Formula; System; Method; Remark; Result
organosilica glass (SiCOH) with Si:CH3 = 3:1 (model composition Si30C10O55H30); reaction Si-CH3 + H2S → Si-SH + CH4 of one molecule with one Si-CH3 bond, a single typical 1.83 Å bond between the attacked Si (bound to 3 O, 1 C) and the leaving C (bound to 3 H, 1 Si, angles to the bond 110°, 111°, 112°); r2SCAN on r2SCAN+rVV10 geometries; "the same calculation in r2SCAN+rVV10 missed its lab check on reaction energies; the glass is a bond-switching model"; reaction energy (from the free gas and the empty glass, with the by-product removed to the gas, negative if favourable) -0.58 eV
HCOOH(ads) → HCOO(ads) + H(ads) on Ru(0001) at a F precoverage of 11.8 nm⁻²; 1.02 nm² surface supercell; optB88-vdW//rev-vdW-DF2; not checked against measurements; reaction energy (each species adsorbed separately) 1.10 eV
the reaction CH2C(O)CHC(CH)O* → CH2C(O)CHCO* + CH* on Pt(111); -; RPBE//rev-vdW-DF2; not checked against measurements; reaction energy (each species adsorbed separately) -0.70 eV
amorphous phase of La2Hf2O7; reaction Hf-O + H2 → Hf-H + H-O of one molecule with one Hf-O bond, lowest of all such bonds tested; r2SCAN on r2SCAN+rVV10 geometries; "the same calculation in r2SCAN+rVV10 missed its lab check on reaction energies; a learned potential made the glass; the search is unsure in glasses with a metal; the energy may include a settling of the glass"; reaction energy (from the free gas and the empty glass, negative if favourable) 0.12 eV
reaction tmeda* → CH3N(CH2)CH2CH2N(CH3)CH3* + H* on Al-terminated NiAl(100); tmeda: tetramethylethylenediamine; rev-vdW-DF2; not checked against measurements; reaction energy (each species adsorbed separately) -0.66 eV
amorphous phase of GeS2; reaction S-S + HBr → S-Br + H-S of one molecule with one S-S bond, at one 2.06 Å bond picked for a low product, with the attacked S bonded to 1 S and 1 Ge, and the leaving S to 1 S and 1 Ge at an angle of 114° to the bond; r2SCAN+rVV10; "this method missed its lab check on reaction energies; a learned potential made the glass"; reaction energy (from the free gas and the empty glass, negative if favourable) -0.63 eV
Al(N(CH3)2)* + H* → Al* + HN(CH3)2* at the Al-terminated Ni2Al3(10-11) surface; -; RPBE//rev-vdW-DF2; this method puts whole depositions too far uphill; reaction energy (each species adsorbed separately) -0.07 eV
amorphous HfSiO4; reaction Si-O + HCl → Si-Cl + H-O of one molecule with one Si-O bond, at one 1.65 Å bond picked as typical, with the attacked Si bonded to 4 O, and the leaving O to 1 Si and 2 Hf at angles of 125° and 137° to the bond; r2SCAN+rVV10; "this method missed its lab check on reaction energies; a learned potential made the glass; other bonds change too; the search is unsure in glasses with a metal"; reaction energy (from the free gas and the empty glass, negative if favourable) 0.91 eV
Al(N(CH3)2)3Br(a) → Al(N(CH3)2)3(a) + Br(a) on Al-terminated D0_23-type ZrAl3(110); -; rev-vdW-DF2; this method puts whole depositions too far uphill; reaction energy (each species adsorbed separately) -0.53 eV
P2O5-SiO2 glass with an atomic ratio Si:P of 8:1 (model composition Si32P4O74); reaction Si-O + CH3OH → Si-OCH3 + H-O of one molecule with one Si-O bond, one bond selected for low TS and product energies, r = 1.63 Å, CN(attacked Si) = 4 O, CN(leaving O) = 2 Si, angle at the leaving atom 126°; PBE0-D3(BJ) on r2SCAN+rVV10 geometries; "the same calculation in r2SCAN+rVV10 missed its lab check on reaction energies; the glass is a bond-switching model"; reaction energy (from the free gas and the empty glass, negative if favourable) -0.62 eV
otherwise bare InP(110); "reaction Al(CH3)2* → AlCH3* + CH3* (decomposition of an adsorbed fragment; the group's CH3 moves to a surface In atom that is bonded to its site, and its Al atom bonds to a surface P atom that is two bonds from its site) at two bonded surface atoms (In-CH3 and P-Al(CH3)2), surface cell area 1.47 nm²"; HSE06-D3(BJ)//r2SCAN+rVV10; "not checked against measurements; the initial surface has a lower form; the surface rearranged as it relaxed"; reaction energy 0.19 eV
CoSi2(111) surface reaction SiHCl3* → SiHCl2* + Cl* (Si-terminated slab, 16.1 at./nm² of preadsorbed Si); 1.12 nm² surface supercell; rev-vdW-DF2; not checked against measurements; reaction energy (each species adsorbed separately) -0.84 eV
the reaction COH* → CO* + H* on Si-terminated ZrSi2(021) (axes c < a < b); -; rev-vdW-DF2; not checked against measurements; reaction energy (each species adsorbed separately) -0.85 eV
decomposition of SiHBr3* into SiBr3* and H* over Si/Ti-terminated TiSi2(131) in the C54 phase (lattice constants ordered a < b < c); -; r2SCAN+rVV10//rev-vdW-DF2; not checked against measurements; reaction energy (each species adsorbed separately) -1.38 eV
H elimination from cyclo[CH2CH2CHCHCH]* to give CpH* and H* on the Si/Ti-terminated (0001) facet of Ti5Si3; -; r2SCAN+rVV10//rev-vdW-DF2; "not checked against measurements; run without spin, with rev-vdW-DF2's change with spin added; the program warned about an electronic state"; reaction energy (each species adsorbed separately) -0.92 eV
the reaction N(CH3)2* → CH3NCH2* + H* on Al/Cu-terminated η2-CuAl(001) (axes b < c < a); -; RPBE//rev-vdW-DF2; not checked against measurements; reaction energy (each species adsorbed separately) 0.24 eV
the reaction CNH* → CN* + H* on Si-terminated IrSi(011) (axes b < a < c) precovered with 15.3 Si per nm²; 1.57 nm² cell; rev-vdW-DF2; "not checked against measurements; the surface itself rearranges; an adsorbed state may be short-lived; the layer is metastable"; reaction energy (each species adsorbed separately) -0.38 eV
(0001) surface of β-Si3N4 terminated by NH2 (6.0 nm⁻²) and NH (6.0 nm⁻²); "etch step (*N)2(*NH)Ge(NH2) + HCl(g) → (*N)2(*NH)GeCl + NH3(g) (HCl replacing NH2; Ge in place of the reacting Si atom), 1.50 nm² supercell"; rev-vdW-DF2//r2SCAN+rVV10; not checked against measurements; "reaction energy (from the separated reactants to the separated products) -0.65 eV; reaction energy (from the separated reactants to the adsorbed products, before desorption) -0.90 eV; desorption energy of the gaseous product 0.25 eV"
clean AlN (10-10); "reaction GaCl3(g) → GaCl2* + Cl* (dissociative adsorption; GaCl2 goes to the N atom and Cl to the Al atom) at two top atoms that face each other across a trough (bare Al and bare N), surface cell area 1.23 nm²"; ωB97M-V//r2SCAN+rVV10; "not checked against measurements; other bonds change too"; reaction energy (from the separated reactants to the product) -3.87 eV
low-density a-SiO2; reaction Si-O + HCl → Si-Cl + H-O of one molecule with one Si-O bond, lowest of all such bonds tested; r2SCAN on r2SCAN+rVV10 geometries; "the same calculation in r2SCAN+rVV10 missed its lab check on reaction energies; the glass is a bond-switching model"; reaction energy (from the free gas and the empty glass, negative if favourable) -0.05 eV
the reaction H2O* → OH* + H* on Mo(110) precovered with 8.9 Cl per nm²; 1.12 nm² cell; r2SCAN+rVV10//rev-vdW-DF2; "not checked against measurements; the layer rearranges into a higher form than its reference, and a lower one may exist"; reaction energy (each species adsorbed separately) -0.98 eV
otherwise bare GaAs(110); reaction H* + H* → H2(g) (recombinative desorption) at two bonded surface atoms (Ga-H and N-H), surface cell area 1.35 nm²; rev-vdW-DF2//r2SCAN+rVV10; not checked against measurements; "reaction energy (to the separated products) 1.02 eV; reaction energy (to the adsorbed products, before desorption) 0.96 eV; desorption energy of the gaseous product 0.06 eV"
the reaction Si3H8* → SiH3SiH2* + SiH3* on Si-terminated Mo3Si(110) precovered with 7.4 Br per nm²; 1.35 nm² cell; rev-vdW-DF2; "not checked against measurements; it may split as it lands; the layer rearranges into a higher form than its reference, and a lower one may exist; an adsorbed state may be short-lived"; reaction energy (each species adsorbed separately) 0.66 eV
surface decomposition of SiClCH3* to SiCH3* + Cl* on the Si termination of Mo5Si3(110); -; r2SCAN+rVV10//rev-vdW-DF2; not checked against measurements; reaction energy (each species adsorbed separately) -0.44 eV